Simulation summary

Task: estimate the r²SCAN+D3(BJ)+SOC result for CuF2 (space group Cmce) (remark: not the ground state).
Answer: net magnetic moment μ 0.3 μB/atom

Q: What does HSE06 give for MgCd2Hg2Se5 (space group No. 44)?
A: The energy relative to the I-4m2 ordering is 0.418 meV atom⁻¹.

Q: What does PBEsol give for MgHfSi2O7 (space group No. 5)?
A: The electron band mass is 0.61 m_0.

Q: What does SevenNet-l3i5 (machine-learned potential) give for cubic barium plumbate (space group No. 221)?
A: The E_f is -1.7 eV atom⁻¹.

Q: What does HSE06 give for H4Pb2CuO4Br2 (space group P4mm) (on the lattice of H4Pb2CuO4Cl2)?
A: The net magnetic moment μ is 0.1 μB/atom.

Task: estimate the PET-OMat-S (machine-learned potential) result for Hf6RuTeSe (space group P-6).
Answer: E_f -0.5 eV atom⁻¹

Q: What does r2SCAN give for Na2CdBr4 (space group No. 65) (-2.25% uniaxial strain along [001])?
A: The volume per atom is 29 A^3/atom.

Q: What does PBEsol+SOC give for Gd2Mn2O7 (space group No. 12)?
A: The net magnetic moment μ is 1.8 μB/atom.

Task: estimate the r²SCAN+rVV10 result for NbSi2O6 (space group No. 162) (-0.75% uniaxial strain along [0001]).
Answer: average DOS within approximately ±0.2 eV of the Fermi level 0.616 states/eV per atom

Task: estimate the HSE12+SOC result for Au2AgSn (space group No. 160).
Answer: computed bandgap 0.0 eV

Task: estimate the r2SCAN result for YSc2In2N5 (space group R3m) (+0.5% uniaxial strain along [0001]).
Answer: average transverse strain -0.097 %

Task: estimate the rVV10 result for C26H12Se8 (space group No. 2).
Answer: E_f 0.2 eV atom⁻¹

Q: What does r2SCAN give for Sr3Pb5O8 (space group No. 107)?
A: The onset energy of strong light absorption (abs. coeff. 10/μm) is 2.656 eV, the reflectance at 589 nm is 21.13 %, the refractive index at a wavelength of 589 nm is 2.701, the 589 nm extinction coefficient is 0.000, the refractive index at a wavelength of 193 nm is 1.621 and the 193 nm extinction coefficient is 1.508.

Experimentally, unstrained Sc2O3 (Ia-3) has a density of 3.864 g/cm³ (powder, given as specific gravity).
Q: What does HSE06 give for Sc2O3 (scandium(III) oxide) (space group No. 61) (+2.4% biaxial strain in the (100) plane)?
A: The a-axis length is 5.230 Å, the lattice parameter b is 5.684 Å, the lattice constant c is 15.83 Å, the mass density is 3.892 g/cm³, the mean nearest-neighbour distance is 2.060 Å and the minimum first-shell coordination distance d_min of O is 2.052 Å.

Task: estimate the PBEsol result for Ta3SiC (space group No. 63).
Answer: bulk modulus K 255 GPa

Q: What does LDA give for Hf2Ni4ZnAl (space group P-3m1)?
A: The volume per atom is 13 A^3/atom.